Relaxed structures from a DFT study of these cases:
- the reaction Al(OH)2* + F* + H2O(g) → Al(OH)3* + HF(g) at a top Al atom (originally bonded to 3 F and 3 O) on fluorinated α-Al2O3(0001), with 10.2 F per nm²
- the reaction Al(OH)3* → Al vacancy + Al(OH)3(g) at a top Al atom (originally bonded to 3 F and 3 O) on fluorinated α-Al2O3(0001), with 10.2 F per nm²
- the reaction Al* + 3 F* → Al vacancy + AlF3(g) at a top Al atom (originally bonded to 3 F and 3 O) on fluorinated α-Al2O3(0001), with 10.2 F per nm²
- the reaction Al* + 3 F* + 3 H2O(g) → Al vacancy + Al(OH)3(g) + 3 HF(g) at a top Al atom (originally bonded to 3 F and 3 O) on fluorinated α-Al2O3(0001), with 10.2 F per nm²
- a top Al atom (originally bonded to 3 F and 3 O) carrying 2 OH (the surface has 2 F fewer) on fluorinated α-Al2O3(0001), with 10.2 F per nm²
- a top Al atom (originally bonded to 3 F and 3 O) carrying 3 OH (the surface has 3 F fewer) on fluorinated α-Al2O3(0001), with 10.2 F per nm²

They can include metastable forms and reference structures, such as a clean host or a free molecule. Learned potentials proposed many of the starting structures, and made any amorphous part.

A slab (Al56F25H3O73), relaxed in r2SCAN+rVV10 with the first 42 atoms held:
157
Lattice="12.5758 0 0 -6.2879 10.891 0 0 0 30" pbc="T T F"
F 8.126 1.446 6.001
F 3.639 3.002 6.001
F -0.848 4.56 6
F 7.23 6.113 6.001
F 2.74 7.672 6
F -1.755 9.225 6
F 6.331 10.783 6
Al 0.031 0.167 7.603
Al 8.114 1.724 7.604
Al 3.624 3.28 7.603
Al -0.867 4.836 7.604
Al 7.217 6.391 7.604
Al 2.726 7.947 7.604
Al -1.766 9.503 7.603
F 8.436 0.029 8.319
F 3.944 1.584 8.319
F -0.547 3.14 8.318
F 7.538 4.697 8.318
F 3.046 6.253 8.318
F -1.445 7.808 8.318
F 6.639 9.364 8.318
O 11.106 0.622 8.385
O 1.325 1.072 8.357
O 6.614 2.178 8.385
O 9.409 2.628 8.357
O 2.123 3.734 8.385
O 4.918 4.184 8.357
O -2.368 5.29 8.385
O 0.427 5.74 8.357
O 5.716 6.846 8.385
O -4.065 7.295 8.357
O 1.225 8.402 8.385
O 4.02 8.852 8.357
O -3.267 9.957 8.384
O -0.472 10.407 8.357
Al 5.508 1.033 9.221
Al 1.017 2.589 9.221
Al 9.102 4.145 9.221
Al 4.61 5.701 9.221
Al 0.118 7.257 9.221
Al -4.372 8.813 9.221
Al 3.712 10.369 9.221
Al 2.661 0.473 9.544
Al 10.75 2.027 9.544
Al 6.255 3.582 9.544
Al 1.762 5.135 9.545
Al -2.728 6.69 9.54
Al 5.359 8.251 9.54
Al 0.87 9.808 9.539
O 4.294 0.111 10.476
O 6.81 0.533 10.49
O 9.613 0.9 10.464
O -0.198 1.67 10.464
O 2.329 2.081 10.489
O 5.123 2.458 10.481
O 7.87 3.223 10.467
O 10.405 3.64 10.479
O 0.626 4.011 10.473
O 3.389 4.78 10.47
O 5.913 5.197 10.489
O 8.709 5.567 10.467
O -1.1 6.33 10.468
O 1.424 6.748 10.484
O 4.223 7.124 10.466
O 6.986 7.887 10.466
O -3.066 8.302 10.484
O -0.271 8.685 10.468
O 2.494 9.445 10.464
O 5.02 9.858 10.482
O -4.76 10.234 10.465
Al 0.012 0.014 11.296
Al 8.107 1.572 11.297
Al 3.601 3.126 11.307
Al -0.892 4.661 11.304
Al 7.199 6.233 11.297
Al 2.715 7.789 11.288
Al -1.787 9.343 11.287
Al 5.386 1.043 11.822
Al 0.863 2.592 11.839
Al 8.964 4.15 11.82
Al 4.481 5.701 11.821
Al -0.019 7.236 11.806
Al -4.501 8.807 11.813
Al 3.595 10.379 11.821
O 8.332 0.145 12.613
O 11.186 0.508 12.607
O 1.118 0.932 12.645
O 9.179 2.516 12.616
O 2.174 3.624 12.637
O -2.32 5.187 12.624
O 0.208 5.594 12.647
O 5.76 6.745 12.637
O 8.29 7.152 12.646
O -1.518 7.923 12.645
O 1.275 8.277 12.599
O 3.799 8.715 12.649
O 6.58 9.472 12.645
O -3.203 9.85 12.613
O 3.889 1.7 12.679
O 6.661 2.03 12.702
O -0.644 3.238 12.679
O 4.696 4.048 12.65
O 7.444 4.806 12.655
O 2.974 6.373 12.657
O -0.673 10.285 12.686
Al 0.96 9.87 13.47
Al 2.719 0.578 13.559
Al 6.312 3.663 13.599
Al 1.828 5.248 13.573
Al -2.66 6.784 13.576
Al 5.439 8.368 13.574
Al 10.754 2.07 13.716
Al 12.47 0.015 13.884
Al 8.098 1.611 13.901
Al 3.495 3.136 13.912
Al -1.011 4.663 13.886
Al 7.071 6.224 13.891
Al 2.583 7.809 13.892
Al -1.914 9.326 13.88
O 9.56 1.075 14.748
O 2.388 1.977 14.742
O 5.943 5.106 14.746
O -1.31 6.197 14.748
O 1.472 6.669 14.729
O -3.02 8.193 14.725
O 2.244 9.354 14.707
O 5.088 9.756 14.725
O -0.37 1.518 14.785
O 7.661 3.108 14.776
O 10.474 3.578 14.776
F 0.566 4.139 14.816
O 3.157 4.665 14.758
F 8.639 5.684 14.801
F 4.125 7.276 14.843
O 6.766 7.739 14.768
F -0.353 8.804 14.803
F -4.825 10.343 14.791
O -2.258 10.83 14.756
O 6.853 0.407 14.879
O 5.056 2.628 14.937
Al 3.575 10.355 15.412
Al 0.895 2.447 15.52
Al 8.966 3.984 15.54
Al 4.435 5.606 15.49
Al -0.032 7.108 15.505
Al -4.518 8.656 15.503
Al 5.188 0.907 15.569
H 7.312 0.092 15.681
H 5.276 3.147 15.731
F 3.381 10.334 17.046
F 0.942 2.713 17.13
F 8.883 4.282 17.142
F 4.463 5.656 17.121
F -0.058 7.404 17.109
F -4.485 8.955 17.107
O 5.525 1.036 17.194
H 5.097 0.764 18.002

A slab (Al56F25H3O73), relaxed in r2SCAN+rVV10 with the first 42 atoms held:
157
Lattice="12.5758 0 0 -6.2879 10.891 0 0 0 30" pbc="T T F"
F 8.126 1.446 6.001
F 3.639 3.002 6.001
F -0.848 4.56 6
F 7.23 6.113 6.001
F 2.74 7.672 6
F -1.755 9.225 6
F 6.331 10.783 6
Al 0.031 0.167 7.603
Al 8.114 1.724 7.604
Al 3.624 3.28 7.603
Al -0.867 4.836 7.604
Al 7.217 6.391 7.604
Al 2.726 7.947 7.604
Al -1.766 9.503 7.603
F 8.436 0.029 8.319
F 3.944 1.584 8.319
F -0.547 3.14 8.318
F 7.538 4.697 8.318
F 3.046 6.253 8.318
F -1.445 7.808 8.318
F 6.639 9.364 8.318
O 11.106 0.622 8.385
O 1.325 1.072 8.357
O 6.614 2.178 8.385
O 9.409 2.628 8.357
O 2.123 3.734 8.385
O 4.918 4.184 8.357
O -2.368 5.29 8.385
O 0.427 5.74 8.357
O 5.716 6.846 8.385
O -4.065 7.295 8.357
O 1.225 8.402 8.385
O 4.02 8.852 8.357
O -3.267 9.957 8.384
O -0.472 10.407 8.357
Al 5.508 1.033 9.221
Al 1.017 2.589 9.221
Al 9.102 4.145 9.221
Al 4.61 5.701 9.221
Al 0.118 7.257 9.221
Al -4.372 8.813 9.221
Al 3.712 10.369 9.221
Al 2.663 0.472 9.541
Al 10.752 2.03 9.539
Al 6.254 3.587 9.544
Al 1.763 5.136 9.545
Al -2.731 6.688 9.547
Al 5.36 8.248 9.541
Al 0.866 9.803 9.539
O 4.295 0.11 10.474
O 6.815 0.528 10.488
O 9.613 0.896 10.46
O -0.199 1.667 10.462
O 2.33 2.083 10.491
O 5.123 2.456 10.477
O 7.871 3.225 10.462
O 10.407 3.637 10.479
O 0.628 4.011 10.47
O 3.393 4.78 10.471
O 5.915 5.198 10.491
O 8.709 5.565 10.473
O -1.102 6.33 10.47
O 1.423 6.746 10.484
O 4.224 7.125 10.467
O 6.98 7.892 10.463
O -3.067 8.305 10.477
O -0.273 8.683 10.473
O 2.491 9.443 10.47
O 5.016 9.862 10.487
O -4.76 10.237 10.462
Al 0.019 0.014 11.287
Al 8.108 1.579 11.26
Al 3.609 3.132 11.31
Al -0.892 4.665 11.311
Al 7.199 6.239 11.319
Al 2.712 7.776 11.289
Al -1.792 9.336 11.29
Al 5.375 1.039 11.815
Al 0.883 2.598 11.824
Al 8.965 4.159 11.838
Al 4.492 5.697 11.83
Al -0.039 7.234 11.82
Al -4.504 8.806 11.813
Al 3.593 10.363 11.81
O 8.343 0.135 12.639
O 11.16 0.512 12.619
O 1.11 0.934 12.639
O 9.185 2.494 12.605
O 2.181 3.629 12.635
O -2.311 5.176 12.635
O 5.765 6.737 12.649
O 8.281 7.172 12.628
O 1.273 8.273 12.606
O 3.797 8.713 12.65
O 6.567 9.481 12.641
O -3.211 9.858 12.608
O 3.887 1.702 12.676
O 6.655 2.03 12.678
O -0.626 3.241 12.656
O 4.706 4.045 12.659
O 7.45 4.796 12.665
O 0.209 5.596 12.653
O 2.977 6.373 12.658
O -1.537 7.916 12.66
O -0.678 10.283 12.675
Al 0.937 9.847 13.477
Al 2.717 0.582 13.555
Al 10.808 2.09 13.609
Al 6.342 3.669 13.633
Al 1.828 5.252 13.577
Al 5.439 8.359 13.574
Al -2.711 6.76 13.653
Al 8.04 1.569 13.823
Al 12.475 0.004 13.88
Al 3.502 3.143 13.912
Al -1.03 4.676 13.907
Al 7.11 6.218 13.933
Al 2.592 7.815 13.895
Al -1.925 9.324 13.874
O 2.383 1.983 14.735
F 8.657 5.833 14.741
O 1.484 6.679 14.738
O 2.257 9.375 14.714
O 5.059 9.779 14.716
O -2.263 10.838 14.746
O -0.381 1.506 14.765
O 7.671 3.022 14.794
O 10.532 3.516 14.765
F 0.574 4.14 14.803
O 3.162 4.67 14.763
O 5.953 5.098 14.764
O -1.295 6.204 14.769
F 4.13 7.283 14.839
O 6.747 7.762 14.766
O -3.018 8.232 14.751
F -0.337 8.812 14.786
F -4.834 10.347 14.793
O 6.83 0.378 14.851
O 9.493 1.203 14.889
O 5.055 2.625 14.946
Al 3.57 10.372 15.435
Al 0.882 2.447 15.5
Al 4.444 5.611 15.49
Al -0.021 7.117 15.511
Al -4.528 8.653 15.516
Al 5.181 0.904 15.565
H 7.281 0.065 15.658
Al 9.183 2.969 15.704
H 5.289 3.149 15.733
F 0.898 2.701 17.113
F 4.454 5.706 17.12
F -0.028 7.456 17.108
F -4.539 8.954 17.12
F 3.407 10.39 17.068
O 5.573 0.992 17.181
F 9.133 3.103 17.326
H 5.169 0.723 18.002

A slab (Al56F25H3O73), relaxed in r2SCAN+rVV10 with the first 42 atoms held:
157
Lattice="12.5758 0 0 -6.2879 10.891 0 0 0 30" pbc="T T F"
F 8.126 1.446 6.001
F 3.639 3.002 6.001
F -0.848 4.56 6
F 7.23 6.113 6.001
F 2.74 7.672 6
F -1.755 9.225 6
F 6.331 10.783 6
Al 0.031 0.167 7.603
Al 8.114 1.724 7.604
Al 3.624 3.28 7.603
Al -0.867 4.836 7.604
Al 7.217 6.391 7.604
Al 2.726 7.947 7.604
Al -1.766 9.503 7.603
F 8.436 0.029 8.319
F 3.944 1.584 8.319
F -0.547 3.14 8.318
F 7.538 4.697 8.318
F 3.046 6.253 8.318
F -1.445 7.808 8.318
F 6.639 9.364 8.318
O 11.106 0.622 8.385
O 1.325 1.072 8.357
O 6.614 2.178 8.385
O 9.409 2.628 8.357
O 2.123 3.734 8.385
O 4.918 4.184 8.357
O -2.368 5.29 8.385
O 0.427 5.74 8.357
O 5.716 6.846 8.385
O -4.065 7.295 8.357
O 1.225 8.402 8.385
O 4.02 8.852 8.357
O -3.267 9.957 8.384
O -0.472 10.407 8.357
Al 5.508 1.033 9.221
Al 1.017 2.589 9.221
Al 9.102 4.145 9.221
Al 4.61 5.701 9.221
Al 0.118 7.257 9.221
Al -4.372 8.813 9.221
Al 3.712 10.369 9.221
Al 2.668 0.476 9.545
Al 10.751 2.03 9.534
Al 1.77 5.135 9.545
Al -2.728 6.693 9.54
Al 5.36 8.246 9.538
Al 0.868 9.808 9.539
Al 6.245 3.58 9.551
O 4.296 0.109 10.476
O 6.815 0.518 10.487
O 9.609 0.904 10.463
O -0.205 1.673 10.451
O 2.325 2.086 10.49
O 5.117 2.451 10.486
O 7.875 3.231 10.463
O 10.408 3.65 10.484
O 0.632 4.015 10.468
O 3.386 4.781 10.466
O 5.919 5.193 10.481
O 8.712 5.571 10.481
O -1.109 6.338 10.468
O 1.422 6.757 10.487
O 4.224 7.123 10.468
O 6.994 7.881 10.469
O -3.063 8.302 10.491
O -0.267 8.687 10.476
O 2.496 9.438 10.467
O 5.02 9.856 10.473
O -4.752 10.233 10.459
Al 0.025 0.015 11.268
Al 8.082 1.574 11.28
Al 3.6 3.126 11.345
Al -0.876 4.681 11.289
Al 7.186 6.227 11.306
Al 2.718 7.775 11.299
Al -1.784 9.354 11.291
Al 0.906 2.599 11.829
Al 8.952 4.174 11.815
Al 4.462 5.687 11.826
Al 0.003 7.256 11.81
Al -4.484 8.8 11.817
Al 3.587 10.348 11.788
Al 5.358 1.051 11.864
O 8.382 0.14 12.64
O 11.18 0.479 12.58
O 1.074 0.947 12.623
O 9.192 2.526 12.606
O -0.629 3.236 12.642
O 2.186 3.616 12.65
O 4.694 4.058 12.628
O 0.198 5.616 12.621
O 5.77 6.727 12.618
O 1.285 8.306 12.636
O 3.8 8.704 12.644
O 6.57 9.454 12.605
O -3.194 9.849 12.62
O 3.842 1.668 12.688
O 6.689 2.045 12.653
O 7.458 4.8 12.698
O -2.33 5.159 12.694
O 2.958 6.365 12.667
O 8.315 7.134 12.668
O -1.495 7.931 12.653
O -0.677 10.29 12.712
Al 10.788 2.058 13.421
Al 5.447 8.327 13.546
Al 0.964 9.896 13.534
Al 2.639 0.55 13.617
Al 6.244 3.652 13.647
Al 1.815 5.21 13.648
Al -2.626 6.819 13.577
Al 8.051 1.594 13.877
Al -0.923 4.677 13.889
Al 7.08 6.233 13.902
Al 2.606 7.795 13.9
Al -1.886 9.347 13.882
Al 6.232 10.829 13.858
Al 3.484 3.087 13.978
F 6.998 0.397 14.704
F 5.067 2.733 14.736
F 0.589 4.294 14.727
O 6.79 7.772 14.72
O -3.006 8.232 14.73
O 5.068 9.714 14.688
F -2.257 10.816 14.742
O 9.624 1.178 14.759
O -0.455 1.423 14.827
O 2.387 1.962 14.797
O 7.649 3.079 14.775
O -2.002 3.48 14.8
O 3.183 4.659 14.78
O 5.987 5.132 14.774
O -1.328 6.194 14.771
O 1.48 6.706 14.751
F 4.152 7.243 14.823
F -0.333 8.838 14.832
O 2.3 9.343 14.79
O -4.847 10.507 14.841
F 8.64 5.609 15.02
Al 3.606 10.38 15.321
Al 8.972 3.924 15.435
Al -4.542 8.813 15.445
Al 4.471 5.55 15.515
Al -0.032 7.117 15.501
Al 1.125 1.446 15.891
Al 10.867 2.022 16.095
O 10.406 0.327 16.873
O -0.161 2.478 16.908
O 9.524 3.104 16.939
F 4.462 5.805 17.138
F -0.059 7.314 17.129
F -4.586 8.689 17.089
F 1.69 0.779 17.31
H 4.679 10.793 17.53
H 8.944 2.776 17.631
H 0.027 2.661 17.83

A slab (Al56F25H3O73), relaxed in r2SCAN+rVV10 with the first 42 atoms held:
157
Lattice="12.5758 0 0 -6.2879 10.891 0 0 0 30" pbc="T T F"
F 8.126 1.446 6.001
F 3.639 3.002 6.001
F -0.848 4.56 6
F 7.23 6.113 6.001
F 2.74 7.672 6
F -1.755 9.225 6
F 6.331 10.783 6
Al 0.031 0.167 7.603
Al 8.114 1.724 7.604
Al 3.624 3.28 7.603
Al -0.867 4.836 7.604
Al 7.217 6.391 7.604
Al 2.726 7.947 7.604
Al -1.766 9.503 7.603
F 8.436 0.029 8.319
F 3.944 1.584 8.319
F -0.547 3.14 8.318
F 7.538 4.697 8.318
F 3.046 6.253 8.318
F -1.445 7.808 8.318
F 6.639 9.364 8.318
O 11.106 0.622 8.385
O 1.325 1.072 8.357
O 6.614 2.178 8.385
O 9.409 2.628 8.357
O 2.123 3.734 8.385
O 4.918 4.184 8.357
O -2.368 5.29 8.385
O 0.427 5.74 8.357
O 5.716 6.846 8.385
O -4.065 7.295 8.357
O 1.225 8.402 8.385
O 4.02 8.852 8.357
O -3.267 9.957 8.384
O -0.472 10.407 8.357
Al 5.508 1.033 9.221
Al 1.017 2.589 9.221
Al 9.102 4.145 9.221
Al 4.61 5.701 9.221
Al 0.118 7.257 9.221
Al -4.372 8.813 9.221
Al 3.712 10.369 9.221
Al 2.668 0.476 9.542
Al 10.75 2.03 9.538
Al 6.247 3.581 9.546
Al 1.767 5.134 9.547
Al -2.727 6.692 9.54
Al 5.358 8.246 9.541
Al 0.869 9.807 9.537
O 4.298 0.104 10.469
O 6.817 0.517 10.484
O 9.613 0.903 10.467
O -0.205 1.671 10.46
O 2.323 2.082 10.489
O 5.119 2.451 10.473
O 7.876 3.233 10.457
O 10.41 3.649 10.485
O 0.627 4.013 10.475
O 3.385 4.781 10.464
O 5.917 5.195 10.479
O 8.713 5.573 10.478
O -1.108 6.336 10.469
O 1.421 6.754 10.487
O 4.221 7.124 10.468
O 6.991 7.885 10.471
O -3.065 8.301 10.489
O -0.266 8.684 10.472
O 2.497 9.44 10.465
O 5.02 9.862 10.486
O -4.753 10.237 10.466
Al 0.026 0.019 11.281
Al 8.084 1.576 11.281
Al 3.604 3.124 11.329
Al -0.883 4.68 11.304
Al 7.185 6.225 11.304
Al 2.714 7.778 11.3
Al -1.779 9.348 11.283
Al 5.376 1.043 11.844
Al 0.898 2.605 11.835
Al 8.949 4.172 11.813
Al 4.46 5.691 11.826
Al 0.002 7.246 11.811
Al -4.492 8.797 11.816
Al 3.59 10.356 11.798
O 8.382 0.136 12.64
O 11.18 0.504 12.62
O 1.072 0.954 12.649
O 6.691 2.039 12.634
O 9.184 2.522 12.595
O 4.695 4.057 12.619
O 0.195 5.607 12.628
O 5.768 6.735 12.618
O -1.5 7.923 12.648
O 1.283 8.299 12.629
O 3.799 8.707 12.644
O 6.573 9.467 12.627
O -3.195 9.844 12.614
O 3.861 1.668 12.651
O -0.632 3.224 12.666
O 2.189 3.609 12.651
O 7.453 4.809 12.68
O -2.329 5.156 12.687
O 2.955 6.361 12.667
O 8.312 7.139 12.667
O -0.678 10.28 12.699
Al 2.685 0.549 13.541
Al 10.749 2.089 13.467
Al 0.963 9.889 13.53
Al 6.253 3.651 13.631
Al -2.629 6.806 13.575
Al 5.437 8.33 13.555
Al 1.81 5.201 13.658
Al 8.045 1.588 13.879
Al -0.933 4.663 13.915
Al 7.076 6.234 13.897
Al 2.599 7.785 13.899
Al -1.875 9.33 13.875
Al 6.196 10.846 13.882
Al 3.514 3.1 13.953
F 6.987 0.391 14.693
F 5.08 2.725 14.713
O 7.644 3.087 14.727
F 0.588 4.279 14.741
O 6.788 7.772 14.73
O -3.008 8.227 14.724
O 5.056 9.717 14.696
F -2.252 10.804 14.722
O 9.624 1.172 14.767
O 2.463 1.928 14.762
O 10.535 3.479 14.792
O 3.188 4.652 14.779
O 5.983 5.132 14.761
O -1.331 6.193 14.774
O 1.477 6.696 14.753
F 4.153 7.242 14.815
F -0.335 8.83 14.82
O 2.285 9.329 14.779
O -4.84 10.516 14.87
O -0.425 1.424 15
F 8.627 5.629 14.989
Al 3.578 10.362 15.34
Al 8.932 3.936 15.448
Al -4.535 8.791 15.443
Al 4.474 5.545 15.52
Al -0.033 7.107 15.513
Al 1.228 1.273 15.749
Al 10.75 2 16.236
O 10.274 0.261 16.895
O 9.26 3.099 16.948
F 4.479 5.83 17.134
F -0.075 7.357 17.129
F -4.555 8.822 17.09
F 1.345 1.182 17.388
O -0.871 2.734 17.463
H 9.704 3.451 17.731
H 4.395 10.779 17.679
H -0.087 2.374 17.879

A slab (Al56F25H3O73), relaxed in r2SCAN+rVV10 with the first 42 atoms held:
157
Lattice="12.5758 0 0 -6.2879 10.891 0 0 0 30" pbc="T T F"
F 8.126 1.446 6.001
F 3.639 3.002 6.001
F -0.848 4.56 6
F 7.23 6.113 6.001
F 2.74 7.672 6
F -1.755 9.225 6
F 6.331 10.783 6
Al 0.031 0.167 7.603
Al 8.114 1.724 7.604
Al 3.624 3.28 7.603
Al -0.867 4.836 7.604
Al 7.217 6.391 7.604
Al 2.726 7.947 7.604
Al -1.766 9.503 7.603
F 8.436 0.029 8.319
F 3.944 1.584 8.319
F -0.547 3.14 8.318
F 7.538 4.697 8.318
F 3.046 6.253 8.318
F -1.445 7.808 8.318
F 6.639 9.364 8.318
O 11.106 0.622 8.385
O 1.325 1.072 8.357
O 6.614 2.178 8.385
O 9.409 2.628 8.357
O 2.123 3.734 8.385
O 4.918 4.184 8.357
O -2.368 5.29 8.385
O 0.427 5.74 8.357
O 5.716 6.846 8.385
O -4.065 7.295 8.357
O 1.225 8.402 8.385
O 4.02 8.852 8.357
O -3.267 9.957 8.384
O -0.472 10.407 8.357
Al 5.508 1.033 9.221
Al 1.017 2.589 9.221
Al 9.102 4.145 9.221
Al 4.61 5.701 9.221
Al 0.118 7.257 9.221
Al -4.372 8.813 9.221
Al 3.712 10.369 9.221
Al 2.673 0.478 9.539
Al 10.746 2.034 9.534
Al -2.727 6.691 9.543
Al 5.359 8.243 9.535
Al 0.867 9.807 9.542
Al 6.252 3.582 9.551
Al 1.765 5.134 9.55
O 4.298 0.108 10.477
O 6.814 0.522 10.497
O 9.608 0.901 10.46
O -0.202 1.675 10.451
O 2.328 2.086 10.49
O 5.124 2.452 10.484
O 7.878 3.227 10.461
O 10.412 3.645 10.482
O 0.627 4.014 10.481
O 3.385 4.778 10.468
O 5.915 5.196 10.477
O 8.714 5.571 10.475
O -1.107 6.339 10.473
O 1.419 6.752 10.487
O 4.221 7.121 10.466
O 6.991 7.887 10.458
O -3.061 8.31 10.487
O -0.268 8.687 10.48
O 2.493 9.436 10.464
O 5.02 9.852 10.468
O -4.75 10.24 10.458
Al 0.021 0.018 11.237
Al 8.091 1.577 11.297
Al 3.609 3.127 11.33
Al -0.892 4.684 11.32
Al 7.188 6.227 11.306
Al 2.712 7.769 11.294
Al -1.779 9.351 11.293
Al 0.898 2.612 11.827
Al 8.951 4.179 11.825
Al 4.47 5.686 11.829
Al -0.015 7.243 11.827
Al -4.481 8.794 11.802
Al 3.579 10.345 11.782
Al 5.39 1.055 11.858
O 8.388 0.14 12.642
O 11.179 0.486 12.554
O 1.089 0.954 12.634
O 9.192 2.526 12.606
O 4.701 4.055 12.634
O 0.201 5.605 12.643
O 5.773 6.732 12.618
O 8.307 7.16 12.636
O 1.275 8.3 12.635
O 3.795 8.7 12.636
O 6.581 9.455 12.603
O -3.204 9.856 12.627
O 3.868 1.676 12.673
O 6.705 2.05 12.674
O -0.635 3.23 12.665
O 2.19 3.602 12.663
O 7.442 4.805 12.658
O -2.304 5.147 12.672
O 2.956 6.356 12.665
O -1.52 7.92 12.674
O -0.68 10.287 12.716
Al 10.758 2.074 13.425
Al 2.693 0.562 13.546
Al 5.443 8.307 13.534
Al 0.968 9.902 13.527
Al -2.675 6.781 13.63
Al 6.304 3.669 13.679
Al 1.805 5.199 13.655
Al 6.193 10.813 13.792
Al 8.068 1.628 13.919
Al 3.55 3.126 13.947
Al -0.966 4.656 13.943
Al 7.121 6.239 13.904
Al 2.595 7.775 13.888
Al -1.885 9.326 13.886
F 7.011 0.398 14.711
O -0.487 1.455 14.738
F 5.1 2.741 14.741
F 8.718 5.71 14.698
O 6.795 7.791 14.727
O 5.071 9.708 14.652
F -2.272 10.813 14.732
O 9.641 1.129 14.753
O 2.481 1.967 14.807
O 7.719 3.117 14.807
F 0.581 4.255 14.758
O 3.194 4.662 14.785
O 5.999 5.153 14.763
O -1.317 6.203 14.788
O 1.484 6.688 14.757
F 4.159 7.25 14.809
O -3.03 8.266 14.76
F -0.343 8.838 14.848
O 2.28 9.312 14.783
O 10.545 3.482 14.909
O -4.897 10.599 14.907
Al 3.592 10.327 15.293
Al 4.489 5.559 15.516
Al -0.023 7.118 15.51
Al -4.563 8.833 15.456
Al 1.079 1.433 15.594
Al 8.913 3.978 15.778
Al 10.866 1.908 16.088
O 10.47 0.18 16.837
O 0.074 1.989 16.974
O 9.682 2.815 17.049
F 8.327 4.967 16.986
F 4.411 5.836 17.133
F -0.018 7.316 17.139
F -4.658 9.055 17.097
H 4.778 10.598 17.425
H 0.318 2.41 17.801
H 9.234 2.606 17.868
